Simulation summary

crystal & symmetry & method & result \\
\hline
BaAgAuZn2 & Imm2 & r²SCAN & states at the Fermi level per eV per atom of its element (Ba 5d) 0.75; states at the Fermi level per eV per atom of its element (Ag 4d) 0.030; states at the Fermi level per eV per atom of its element (Au 5d) 0.047; states at the Fermi level per eV per atom of its element (Zn 3d) 0.005 \\
Ti3RhIr2 & Cmmm & r²SCAN & wavelength (dip in reflectance) 480 nm; reflectance (dip in reflectance) 52 % \\
NaAgPbF$_{6}$ & P4$_{2}$nm & r²SCAN & electrons per atom (filled shells, Ag 4d) 9.9; band centre from the valence band top (filled shells, Ag 4d) -0.75 eV; electrons per atom (filled shells, Pb 6s) 0.8; band centre from the valence band top (filled shells, Pb 6s) -8.43 eV; electrons per atom (filled shells, Pb 6p) 0.7; band centre from the valence band top (filled shells, Pb 6p) -5.28 eV \\
Rb2MnSc2S6 & C2/m & r²SCAN & quadrupole coupling size (Mn) 4.10 MHz; highest NQR line (Mn) 1.13 MHz; field gradient Vzz (Sc) 0.88 ×10²¹ V/m²; field gradient's asymmetry (Sc) 0.16; quadrupole coupling size (Sc) 4.69 MHz; highest NQR line (Sc) 1.00 MHz \\
TaPd$_{4}$Au$_{3}$ & C2/m & r²SCAN & permittivity at 633 nm (ε1) 5.3; permittivity at 633 nm (ε2) 28 \\
Cs$_{3}$Pb$_{4}$Cl$_{12}$ & Im$\bar{3}$ & r2SCAN+rVV10 & reflectance (450 nm) 10 %; reflectance (550 nm) 10 %; reflectance (633 nm) 8 %; reflectance (650 nm) 8 % \\
SrNiCuSi2 & I-4m2 & r²SCAN & plasma frequency 5.42 eV; rms Fermi velocity 5.98 ×10⁵ m/s; resistivity times mean free path 10.7 ×10⁻¹⁶ Ω m²; lowest plasma frequency 5.25 eV; highest plasma frequency 5.74 eV; resistivity times mean free path along best axis 10.7 ×10⁻¹⁶ Ω m² \\
TaNb$_{3}$S$_{6}$ & P6$_{3}$22 & r²SCAN & mean electron mass 0.79 electron masses \\
CaAgZn$_{3}$ & I4mm & r²SCAN & colour CIELAB (L*) 93; colour CIELAB (a*) -2; colour CIELAB (b*) 3; colour CIELAB (C*) 4 \\
spinel CdIn2O4 & Fd-3m & r²SCAN & gap slope with pressure 28.7 meV/GPa; theoretical gap slope with log volume -4.23 eV; theoretical least direct gap slope with log volume -4.11 eV; hydrostatic bulk modulus 148 GPa \\
Rb$_{3}$SBr & Pnma & r2SCAN+rVV10 & field gradient Vzz (S) 1.28 ×10²¹ V/m²; field gradient's asymmetry (S) 0.74; quadrupole coupling size (S) 2.14 MHz; highest NQR line (S) 1.16 MHz; field gradient Vzz (Br) 2.92 ×10²¹ V/m²; field gradient's asymmetry (Br) 0.93 \\
Ba$_{4}$Nd$_{2}$Cd$_{3}$Se$_{10}$ & Cmc2$_{1}$ & r2SCAN+rVV10 & electrons per atom (filled shells, Ba 5p) 6.0; band centre from the valence band top (filled shells, Ba 5p) -12.40 eV; electrons per atom (filled shells, Nd 5d) 1.9; electrons per atom (filled shells, Cd 4d) 10; band centre from the valence band top (filled shells, Cd 4d) -8.08 eV; electrons per atom (filled shells, Se 4p) 5.1 \\
BaRhSi & P4/nmm & r2SCAN+rVV10 & energy of formation -0.8 eV per atom \\
SrAu$_{4}$In$_{5}$ & C2/m & r²SCAN & colour CIELAB (L*) 86; colour CIELAB (a*) -2; colour CIELAB (b*) 3; colour CIELAB (C*) 4 \\
Sr$_{2}$Y$_{2}$Cu$_{2}$O$_{7}$ & Ima2 & r2SCAN+U & energy of formation -2.7 eV per atom \\
C$_{10}$H$_{8}$MnN$_{14}$ & P$\bar{1}$ & r2SCAN+rVV10 & electrons per atom (filled shells, H 1s) 0.6; band centre from the valence band top (filled shells, H 1s) -7.22 eV \\
HfZrSb & Pnma & r²SCAN & mean Bader basin volume (Hf) 19.0 Å³; mean Bader basin volume (Zr) 18.0 Å³; mean Bader basin volume (Sb) 29.9 Å³ \\
Y2RhGe & P21/m & r²SCAN & reflectance (450 nm) 42 %; reflectance (550 nm) 51 %; reflectance (633 nm) 53 %; reflectance (650 nm) 53 % \\
Ca$_{3}$NiSi$_{3}$ & C2/m & r²SCAN & bulk modulus 55 GPa \\
Mg2CoI6 & P-31m & r2SCAN+U+rVV10 & volume 33 Å³ per atom \\
V$_{6}$NiGa & Pm$\bar{3}$ & r²SCAN & elastic constant (C11) 355 GPa; elastic constant (C12) 114 GPa; elastic constant (C44) 77.1 GPa \\
K$_{4}$CaU$_{3}$O$_{12}$ & Im$\bar{3}$m & r²SCAN & electrons per atom (filled shells, O 2p) 4.7; band centre from the valence band top (filled shells, O 2p) -1.87 eV \\
C$_{24}$H$_{26}$N$_{2}$O$_{18}$ & P$\bar{1}$ & r2SCAN+rVV10 & theoretical band gap 3.2 eV \\
WRu$_{4}$Ga$_{3}$ & R$\bar{3}$m & r²SCAN & mean interband ε2 from 800 to 2500 nm 15 \\
BaNi2V2O8 & R-3 & r2SCAN+U shifted to the HSE06 gap & refractive index at 589 nm (across c) 2.15; refractive index at 589 nm (along c) 2.16 \\
Pt$_{2}$Zn$_{3}$Sn$_{2}$ & P6$_{3}$/mmc & r²SCAN & electrons per atom (filled shells, Sn 5p) 2.9; band centre from the Fermi level (filled shells, Sn 5p) -3.64 eV \\
Sc6Au5 & Immm & r²SCAN & energy of formation -0.7 eV per atom \\
Hf$_{2}$Co$_{7}$ & Fmmm & r²SCAN & resistivity times mean free path along worst axis 20.0 ×10⁻¹⁶ Ω m²; spin polarisation of current 37 % \\
Ni$_{3}$Pt & Pmmn & r²SCAN & elastic constant (C44) 84.8 GPa; elastic constant (C55) 43.4 GPa; elastic constant (C66) 66.2 GPa \\
Cs$_{3}$MoS$_{4}$ & Pnma & r2SCAN+rVV10 & theoretical least direct gap 0.20 eV \\
Rb$_{3}$MnNp$_{2}$Te$_{6}$ & C2/m & r2SCAN+rVV10 & sizes of spin moments (with spin-orbit coupling, Mn) 4.52 μB; sizes of spin moments (with spin-orbit coupling, Np) 3.48 μB; net spin moment (with spin-orbit coupling) 11.77 μB per formula unit \\
CuAu8Si2 & Immm & r²SCAN & energy of formation 0.1 eV per atom \\